## amorphous Ga-Zn oxide (Ga:Zn = 1:2), O atom (bonded to 1 Ga and 3 Zn; 2.94 Å from the defect) at an O vacancy holding one H (charge +1; as H on metal; the missing O was bonded to 1 Ga and 3 Zn; nearest metals Zn at 1.7 Å, Zn at 2.3 Å, Zn at 2.5 Å, Zn at 2.6 Å and Ga at 3.3 Å)
r2SCAN meta-GGA results
remark: such values missed their lab check; a learned potential made the glass; includes a lasting rearrangement of the glass
electric quadrupole coupling constant C_Q of the O-17 nucleus: -0.78 MHz
EFG tensor asymmetry: 0.10

## aqueous cleavage of the Si-Si bond of Si(OH)3-SiH2PH2 (a cluster model of phosphorus-doped silicon) by water, associative route in pure H₂O, 3 explicit waters in addition to the reactants
ωB97M-V/SMD//B3LYP-D4 results
remark: this method missed its lab check
G_rel of the reactant complex (RC) at 25 °C, with the infinitely separated reactants set to zero: 11.9 kJ/mol
relative free energy ΔG of the adduct IM1 at 25 °C (separated reactants taken as zero): 54.3 kJ/mol
Gibbs free energy of TS2 (Si–Si cleavage and H transfer) relative to the separated reactants at 25 °C: 94.5 kJ/mol
G(INT2) − G(separated reactants) at 25 °C (bond broken, new group on the center): 67.5 kJ/mol
Gibbs free energy of the product complex relative to the separated reactants at 25 °C: -96.4 kJ/mol

## (01-12) facet of InF3, ligand transfer F* + Ga(NMe2)3 → NMe2* + GaF(NMe2)2, which hands NMe2 to a top In atom (originally bonded to 6 F), 1.17 nm^2 surface supercell
RPBE//r²SCAN+rVV10 results
remark: not checked against measurements
reactant adsorption energy before reaction (negative means binding): -1.01 eV
reaction energy with products still adsorbed, relative to the separated reactants: -0.37 eV
reaction energy from the separated reactants to the separated products, in the surface's lowest form found: -0.10 eV

## wurtzite gallium nitride, Be incorporated on the Ga sublattice paired with Mg incorporated on the Ga sublattice, total magnetization (μB): 1 for q = +1, 0 for q = 0
DD-r²SCAN results
remark: one charge is never the lowest (negative U); the spin is unsure; from an extrapolated curve; such values missed their lab check
Franck–Condon shift dFC in charge state +1, from the geometry of charge state 0: 1.10 eV
dimensionless Huang–Rhys coupling constant S for the defect relaxing in charge state +1 from its charge 0 geometry: 20

## bare Cu(111), C atom (bonded to 2 H, C and In) of intact adsorbed (3-dimethylaminopropyl)dimethylindium, coverage 1.14 per nm²
r²SCAN+rVV10 results
remark: partly dissociated, with a bond stretched by over 18%; at best metastable, as a reacted form is lower
carbon–hydrogen bond length: 1.10 Å
r(C-C): 1.51 Å
carbon–indium bond length: 2.24 Å
vertical position with respect to the top non-H surface atom prior to adsorption: 3.1 Å

## V_As near the In0.5Ga0.5As/InP(001) interface, with the In0.5Ga0.5As pseudomorphic, 6.6 Å from interface 1 on the In0.5Ga0.5As side, at a site with 2 Ga and 2 In nearest neighbours
TASK results
remark: one site in one model; a metastable level in HSE06; not converged with the cell's size; the same calculation in HSE06 missed its lab check
energy of the 0/-1 transition level relative to the valence-band edge of In0.5Ga0.5As: 0.68 eV

## baddeleyite-type hafnium oxide, Si incorporated on the Hf sublattice paired with Si incorporated on the Hf sublattice, total magnetization (μB): 0 for q = 0, 1 for q = -1
HSE06 hybrid DFT results
remark: one charge is never the lowest (negative U)
configuration coordinate displacement ΔQ for the 0/-1 transition: 6.41 amu^½ Å
largest atomic displacement between the 0 and -1 charge states: 0.78 Å

## the reaction 3 Mo(N(CH3)2)4(g) + SiH3N(CH3)2(g) → Mo3Si(s) + 8 HN(CH3)2(g) + 5 CH3NCH2(g)
rev-vdW-DF2 results
remark: this method missed its lab check, putting depositions too far uphill
ΔE_elec of reaction: 0.00 eV
free energy change of the reaction at 200 °C, 1 bar of each gas: -6.76 eV
free energy change of the reaction at 300 °C, 1 bar of each gas: -8.13 eV
free energy change of the reaction at 400 °C, 1 bar of each gas: -9.48 eV

## IrF6 adsorbed on Si-terminated IrSi(011) (axes b < a < c) precovered with 5.1 F per nm², 1.57 nm² cell
rev-vdW-DF2 results
remark: this method missed its lab check on clean surfaces; an adsorbed state may be short-lived
energy of adsorption (negative = exothermic): -1.30 eV

## adsorbate-free Pd(111), reaction Ti(NMe2)4 → Ti(NMe2)3* + NMe2* (dissociative adsorption), periodic surface cell, 1.05 nm²
rev-vdW-DF2//r²SCAN+rVV10 results
remark: not checked against measurements; its electronic state is in doubt
reactant adsorption energy (negative if bound): -2.49 eV
reaction energy relative to the separated reactants: -1.78 eV
reaction energy for the lowest-energy site found, from separated reactants to product: -2.38 eV

## first intermediate in the aqueous cleavage of the Si-Ge bond of Si(GeH3)2(OH)-GeH3 (a cluster model of SiGe) by F⁻ with NH4⁺, 3 further explicit waters, etchant at 1 mol/L, its parts already together, associative path; at this point: adduct
B3LYP-D4/C-PCM results
internuclear distance of the scissile Si–Ge bond to the leaving group: 2.409 Å
new-bond length d(Si–F): 1.813 Å
bond angle between the newly attached and departing groups: 91 °

## diamond-cubic germanium, substitutional Bi paired with substitutional Sn, +1 charge state, lattice parameters fixed at experimental values
r2SCAN meta-GGA results
remark: such values missed their lab check; one k-point can split like atoms by about 0.3 eV
mean initial-state Ge 2p binding energy shift of 3 atoms at 3.2 Å from the defect centre, relative to the pristine crystal: 0.09 eV
mean initial-state Ge 2p binding energy shift of 3 atoms at 3.4 Å from the defect centre, relative to the pristine crystal: 0.39 eV
mean initial-state Ge 2p binding energy shift of 2 atoms at 4.2 Å from the defect centre, relative to the pristine crystal: 0.20 eV
mean initial-state Ge 2p binding energy shift of 5 atoms at 4.3 Å from the defect centre, relative to the pristine crystal: 0.24 eV
mean initial-state Ge 2p binding energy shift of 3 atoms at 5.1 Å from the defect centre, relative to the pristine crystal: 0.14 eV
mean initial-state Ge 2p binding energy shift of 3 atoms at 5.2 Å from the defect centre, relative to the pristine crystal: 0.21 eV

## reaction Ni(tmeda)Cl2* + Al* → Ni(tmeda)Cl* + AlCl* on Al-terminated Ni2Al3(10-11), tmeda: tetramethylethylenediamine
r²SCAN+rVV10//rev-vdW-DF2 results
remark: the same calculation in rev-vdW-DF2 missed its lab check; the barrier may be too low, as DFT didn't follow the whole path
Ea relative to separately adsorbed reactants: 0.73 eV

## Zr_i in a-SiN:H ([H] = 20 at.%), EF = (E_VBM + E_CBM)/2
r²SCAN+rVV10 on r²SCAN geometries results
remark: not checked against measurements; the glass is a bond-switching model; no lower charge was tried; the guest binds to a flaw of the glass in some cells
q of the most stable charge state: 0.00 e

## B diffusion along the coincidence interface of Rh(111) with TiN(001), 16:11 coincidence cell, rotation angle 4.3°, TiN strained by 2.4% and -0.8%
r2SCAN meta-GGA results
remark: this method missed its lab check; an idealized interface
ΔE_sub of B relative to the most stable B state there: 1.22 eV
relative stability of the B interstitial (energy above the lowest-energy B state there): 0.00 eV

## Hf0.5Zr0.5O2 (polar orthorhombic Pca2₁) doped with Ba on 6.25% of the cation sublattice and charge-balanced by vacancies on 3.12% of O sites, film constrained in plane to the (111) net of the polar phase, biaxially strained by 0%, own lowest-energy orientation, alloy modeled by one Hf15Zr15Ba2O62 SQS
GGA-PBEsol results
remark: not checked against measurements
energy relative to the polar orthorhombic Pca2_1 film: 0.0 meV per formula unit

## amorphous La2Hf2O7 with one added Ir atom, in the 0 charge state, mean over the most stable site of each cell
DD-PBE0 on r²SCAN geometries results
remark: not checked against measurements; a learned potential made the glass
solution energy relative to a free Ir atom: -3.32 eV

## amorphous indium gallium zinc oxide with an atomic ratio of In:Ga:Zn = 4:1:1, O atom (bonded to 3 In and 1 Zn; 3.42 Å from the defect) at an O vacancy with one H 2.6 Å away (charge -1; as H on metal; the missing O was bonded to 3 In and 1 Zn; the metals nearest to the vacant site are Ga at 1.7 Å, In at 1.7 Å, In at 2.5 Å, In at 2.9 Å and Zn at 3.2 Å)
HSE06 on r²SCAN geometries results
remark: such values missed their lab check; a learned potential made the glass; metals trap two of the electrons, and in HSE06 such forms are almost never as stable as charge +1
electric quadrupole coupling constant C_Q of the O-17 nucleus: 2.22 MHz

## amorphous indium gallium zinc oxide with an atomic ratio of In:Ga:Zn = 1:1:2, Zn atom (bonded to 5 O; 3.86 Å from the defect) at an O vacancy with one H 2.2 Å away (charge -1; as H on metal; the missing O was bonded to 2 Ga and 1 Zn; the metals nearest to the vacant site are Ga at 1.6 Å, Zn at 1.7 Å, Ga at 2.7 Å, Zn at 3.1 Å and Zn at 3.2 Å)
r2SCAN meta-GGA results
remark: not checked against measurements; a learned potential made the glass; metals trap two of the electrons, and in HSE06 such forms are almost never as stable as charge +1; includes a lasting rearrangement of the glass; without the cell's charged background, about 0.2 eV higher per unit of positive charge; with the core hole its sign may differ
Zn 1s binding energy shift in the initial-state approximation, relative to the Zn mean in the pristine film: -0.49 eV
initial-state Zn 1s core-level binding energy shift relative to the same atom in the defect-free structure: -0.25 eV

## the reaction Al(CH3CH(CH2)CH3)2(hfac)* → Al(CH3CH(CH2)CH3)(hfac)* + CH3CH(CH2)CH3* on Al/Cu-terminated η2-CuAl(001) (axes b < c < a), hfac: hexafluoroacetylacetonate
rev-vdW-DF2 results
remark: this method puts whole depositions too far uphill
reaction energy with each species adsorbed separately: -0.80 eV

## O vacancy near the amorphous HfO2/amorphous SiO2 interface (model 2), 5.3 Å into the amorphous SiO2 from interface 1, total charge 0, reaction: Si-Si + HF → Si-F + H-Si
r2SCAN meta-GGA results
remark: one path at one site in one model; not checked against measurements
ETS − EIS: 1.21 eV
Ea,rev: 3.35 eV
energy difference between final and initial states, E_f − Ei: -2.15 eV

## an extra Ge atom in amorphous Ni55W45, relaxed from the largest voids, mean over sites
PBEsol on r²SCAN geometries results
remark: the same calculation in r2SCAN missed its lab check; a learned potential made the glass; other atoms move most in some hops; some hops end in hardly any well; single hops understate the barrier to diffusion
single-hop diffusion barrier, easiest hop: 1.80 eV

## O vacancy with added H near the interface of SiO2 on the polar faces of GaN, GaN(0001)/a-SiO2, Ga face, interface 1, distance 5.8 Å into a-SiO2
HSE06 hybrid DFT results
remark: one site in one model; a metastable level; this method missed its lab check
energy of the 0/-1 transition level relative to the valence-band edge of GaN: 2.66 eV

## gas-phase ligand exchange Cu(iPr-amd) + Al(N(CH3)2)3 → Cu(N(CH3)2) + Al(N(CH3)2)2(iPr-amd), iPr-amd: N,N'-diisopropylacetamidinate
PW6B95-D3(BJ)//ωB97X-D3(BJ) results
remark: not checked against measurements
ΔH_rxn at 298 K: -25.2 kJ/mol